First-principles data

Calculations on tetragonal Mo$_{2}$RuIr$_{5}$Al$_{4}$ in #139 with PET-OMAD-S (machine-learned potential) yield a formation energy of -0.65 eV per atom.
Calculations on cubic AlN in #216 (-2% uniaxial strain along [110]) with DFT (PBEsol) yield a lowest optical phonon at the zone centre (negative if imaginary) of 652.1 cm⁻¹, a mean electronic relative permittivity of 4.638 and a long-wavelength refractive index (mean over directions) of 2.154. Experiment gives unstrained AlN (P63mc) a refractive index of 2.15 (infrared). Experiment gives unstrained AlN (zinc blende, F-43m) an electronic permittivity of 4.2.
Calculations on rhombohedral K$_{2}$BaSnI$_{6}$ in #146 with DFT (PBEsol) yield a volume of 47.1 Å³ per atom.
With DFT (r2SCAN), we obtain for tetragonal LaIrAs in #109 (-2% biaxial strain in the (100) plane) a lowest optical phonon at the zone centre (negative if imaginary) of 52.79 cm⁻¹.
Calculations on tetragonal Ba$_{2}$SrIn in #99 with DFT (PBEsol) yield a lowest optical phonon at the zone centre (negative if imaginary) of 39.18 cm⁻¹, a resistivity from phonons at 300 K (in the basal plane) of 66.41 μΩ cm, a resistivity from phonons at 300 K (along c) of 177.9 μΩ cm, an electron-phonon coupling constant λ of 0.582 and an electrons' mean free path at 300 K of 3.284 nm.
Calculations on cubic CdO in #225 (-2.4% uniaxial strain along [001], other dimensions held) with WC yield a density of states within about 0.2 eV of the Fermi level of 0.178 states/eV per atom and a mean Fermi velocity of 2.315 10⁵ m/s.
Calculations on PtAu in R-3m with DFT-LDA yield a density of states within about 0.2 eV of the Fermi level of 0.592 states/eV per atom and a mean Fermi velocity of 6.480 10⁵ m/s.
Calculations on orthorhombic MgZnYSi$_{2}$ in #47 with r2SCAN-L yield a volume of 18.5 Å³ per atom.
With hybrid DFT (HSE06), we obtain for monoclinic Ca$_{6}$SSe$_{3}$Te$_{2}$ in #12 (remark: doubtful: it includes the strain energy of another functional's geometry) a formation energy of -2.07 eV per atom.
Calculations on monoclinic MgV$_{2}$S$_{6}$ in #12 (+3% biaxial strain in the (001) plane, other dimensions held) with DFT (r2SCAN) yield a calculated band gap of 0.84 eV.
Calculations on IrTaO4 in I41md with DFT (PBEsol) yield an elastic constant C13 of 210.2 GPa, an elastic constant C33 of 368.3 GPa, an elastic constant C44 of 84.80 GPa, a Poisson's ratio (Hill average) of 0.351, a longitudinal speed of sound in a polycrystal of 5.983 km/s and a transverse speed of sound in a polycrystal of 2.868 km/s.
With DFT (r2SCAN), we obtain for monoclinic ordered ZnS$_{0.25}$Se$_{0.75}$ in #8 a mean distance from the Zn site to its 4 nearest neighbours of 2.425 Å.
Calculations on tetragonal NbRhPtPd in #119 (on the lattice of NbRhPtCu) with DFT (r2SCAN) yield a resistivity from phonons at 300 K (in the basal plane) of 18.81 μΩ cm, a resistivity from phonons at 300 K (along c) of 14.14 μΩ cm, an electron-phonon coupling constant λ of 0.323 and an electrons' mean free path at 300 K of 8.050 nm.
Calculations on rhombohedral NiSnF$_{6}$ in #148 (at 5 GPa) with HSEsol yield a net magnetic moment of 0.25 μB per atom.
Calculations on Sn4S6TeSe in Pm with r2SCAN+D3(BJ) yield a volume of 24.9 Å³ per atom.
Calculations on monoclinic K$_{4}$HClBr$_{2}$ in #10 with M06-SX yield a calculated smallest direct gap of 5.209 eV.